Computed values

According to r²SCAN, KNaCaH4 (P4/nmm, tetragonal) has a density of 1.42 g/cm³ and a cohesive energy of 2.30 eV/atom.
At the GGA-PBE level, BaIrSi3 (I4mm, tetragonal) shows a density of 7.04 g/cm³, an energy above competing phases of 18 meV/atom, a cohesive energy of 5.12 eV/atom and a states at Fermi level of 0.36 per eV per atom.
According to r²SCAN, NaSnF3 (Pnma, orthorhombic) has a density of 4.25 g/cm³, an energy above competing phases of 59 meV/atom and a cohesive energy of 4.00 eV/atom.
At the r²SCAN level, CsRbZnO2 (C2/m) shows a density of 4.18 g/cm³ and a cohesive energy of 3.12 eV/atom.
According to r2SCAN+rVV10, PbThTe3 (Pnma, orthorhombic) has a density of 7.92 g/cm³ and a cohesive energy of 4.43 eV/atom.
According to r2SCAN+rVV10, SrInGeH (P3m1, trigonal) has a density of 5.32 g/cm³ and a cohesive energy of 3.26 eV/atom.
At the r2SCAN+rVV10 level, NaHf3Pd5 (P4/nmm, tetragonal) shows a density of 10.84 g/cm³, an energy above competing phases of 52 meV/atom, a cohesive energy of 5.48 eV/atom and a states at Fermi level of 0.52 per eV per atom.
According to r2SCAN+rVV10, Tl2Cu2SiO4 (C2/c, monoclinic) has a density of 6.80 g/cm³, an energy above competing phases of 66 meV/atom and a cohesive energy of 4.65 eV/atom.
At the r²SCAN level, L-SbOF shows a density of 5.13 g/cm³, an energy above competing phases of -8 meV/atom and a cohesive energy of 4.00 eV/atom.
Experiment gives BaTa2O6 (hexagonal, P6/mmm) a density of 7.65 g/cm³ (experimental density). According to r²SCAN, BaTa2O6 (P4/mmm, tetragonal) has a density of 7.77 g/cm³, an energy above competing phases of 56 meV/atom and a cohesive energy of 7.08 eV/atom.
At the r2SCAN+rVV10 level, ThSn2O4 (I4/mmm, tetragonal) shows a density of 7.74 g/cm³, an energy above competing phases of 74 meV/atom and a cohesive energy of 6.11 eV/atom.
At the r²SCAN level, LaGeAs (P21/m, monoclinic) (non-spin-polarized) shows a density of 6.21 g/cm³, a cohesive energy of 4.63 eV/atom and a states at Fermi level of 0.13 per eV per atom.
According to r²SCAN, Ta2Co (I4/mcm, tetragonal) has a density of 15.23 g/cm³, an energy above competing phases of -42 meV/atom, a cohesive energy of 7.06 eV/atom and a states at Fermi level of 0.80 per eV per atom.
According to r²SCAN, LiAlSe2 (Pna21, orthorhombic) has a density of 3.42 g/cm³, an energy above competing phases of -101 meV/atom and a cohesive energy of 3.82 eV/atom.
According to GGA-PBE, ThIr3 (Pm-3m, cubic) has a density of 18.77 g/cm³, an energy above competing phases of 102 meV/atom, a cohesive energy of 7.64 eV/atom and a states at Fermi level of 0.67 per eV per atom.
At the r²SCAN level, YOsSi (P-62m, hexagonal) shows a density of 9.71 g/cm³, an energy above competing phases of 96 meV/atom, a cohesive energy of 6.28 eV/atom and a states at Fermi level of 0.29 per eV per atom.